{"formula": "wurtzite zinc(II) oxide", "sg": "P6_3mc", "case": "Zn-site Mo, q = +2, S = 1, approx. C3v", "xc": "PBEsol on HSE06 geometries", "total net spin on molybdenum atoms [electrons]": 1.50, "total net spin on oxygen atoms [electrons]": 0.39, "total net spin on zinc atoms [electrons]": 0.11}